Calculated properties

r2SCAN+rVV10 predicts that TaSi₂(10-10) (P6₄22) on ZnSe(110) (F-43m) (remark: this method failed a lab check: work of separation) has a work of interfacial separation of 1.33 J/m^2.